- orthorhombic Hf2SnGeO8 [Cmm2], P at the O position (P_{O}) (site 4 of 4), 1 in 32: HSE06 theoretical largest energy gap near the Fermi level 2.571 eV, theoretical energy separation between the highest filled and lowest empty states 2.571 eV, total magnetic moment per cell 1 Bohr magnetons, largest on-site spin moment 0.491 Bohr magnetons
- tetragonal In4GeS3(100) surface [I4/mmm], 8.4 Å film: r2SCAN theoretical band-gap energy 0.0 eV
- rhombohedral La2Y3 [R-3m]: HSE06 theoretical band-gap energy 0.0 eV
- orthorhombic AgCu2AuSn2(010) surface [Cmcm], 12.6 Å film: PET-OMat-S (machine-learned potential) surface energy σ 0.5 J m⁻²
- trigonal RbLiGeF6(11-20) surface [P312], 7.8 Å film: LDA theoretical min. direct gap 2.486 eV
- tetragonal CrPtPd6 [P4/mmm], neutral Pt-on-Pd antisite defect (Pt_{Pd}) (site 1 of 2), 32-atom cell: r2SCAN average DOS within approximately ±0.4 eV of the Fermi level 1.238 states/eV per atom, spin polarisation near the Fermi level 39.70 %, largest on-site spin moment 3.431 Bohr magnetons
- Y3PdAl3Si2, slab cut parallel to the (10-10) plane, about 12 Å thick (on the ordered crystal's own axes), with La for the outermost Y: PBEsol electron work function 2.3 eV
- Sc5Ge3 [P63/mcm], Hf substituting for Sc (8-fold site), 1 in 20: MACE-MPA-0 (machine-learned potential) ΔE_sub 0.3 eV